{"compound": "Zr2N2O", "space_group": "Immm", "system": "vanadium-for-Zr substitution, 25% V-doped, at a (100) biaxial strain of +3% (ordered structure's axes)", "method": "LDA", "net spin moment of the cell [μB]": 0.929, "largest spin moment on one atom [μB]": 0.807}
{"compound": "Zr4ZnIn", "space_group": "C2/m", "system": "(1 0 0) surface plane, 14.6 Å thick", "method": "GGA-PBEsol", "density of states within about 0.2 eV of the Fermi level [states/eV per atom]": 1.223}
{"compound": "CaCu3S3", "space_group": "R-3", "system": "Sr_Ca, site fraction 1/8", "method": "r2SCAN+SOC", "remark": "doubtful: it includes the strain energy of another functional's geometry", "substitution energy [eV]": 0.1}
{"compound": "CrIrNi", "system": "(010) thin film, approximately 8 Å thick, indexed in the ordered unit cell, with Mn on the outermost Cr sites", "method": "r²SCAN", "remark": "doubtful", "theoretical band gap [eV]": 0.0}
{"compound": "MnSb2S4", "space_group": "P-1", "method": "r2SCAN+rVV10", "remark": "not the ground state", "theoretical widest gap near the Fermi level [eV]": 1.069, "theoretical gap between filled and empty levels [eV]": 1.069, "measured": "MnSb2S4 (phase not stated): band gap = 1.0 eV (600 to 750 K, thermal gap, electrical conductivity)"}
{"compound": "Hf3Sc3Au8", "space_group": "Amm2", "method": "r2SCAN+SOC", "remark": "doubtful: it includes the strain energy of another functional's geometry", "energy of mixing from Sc3Au4 and Hf3Au4 in the I4/mmm structure [meV/atom]": 21.01}
{"compound": "Co8NiAg", "space_group": "P3m1", "method": "EAM (force field)", "shear modulus (Hill average) [GPa]": 56.98, "Young's modulus (Hill average) [GPa]": 153.3, "elastic constant C11 [GPa]": 238.9, "elastic constant C12 [GPa]": 141.2, "elastic constant C13 [GPa]": 108.5, "elastic constant C33 [GPa]": 294.4}
{"compound": "Ag2Cu3", "space_group": "P4_2/m", "system": "neutral V_Ag, cell size N_atoms = 30", "method": "vdW-DF2", "density of states within about 0.4 eV of the Fermi level [states/eV per atom]": 0.279}
{"compound": "Cs2HfCl4Br2", "space_group": "C2/m", "method": "r²SCAN", "volume [Å³/atom]": 33}
{"compound": "PNF2", "space_group": "Cmc2_1", "method": "HSE06+D3", "theoretical band gap [eV]": 7.5}
{"compound": "Sc2Hf2Co3", "space_group": "R-3m", "method": "WC", "remark": "doubtful: it includes the strain energy of another functional's geometry", "energy of formation [eV/atom]": -0.3}
{"compound": "La2Rh2Au", "space_group": "P4/mbm", "system": "(1 0 0) surface plane, 3.7 Å thick", "method": "GGA-PBEsol", "surface energy [J/m2]": 1.1}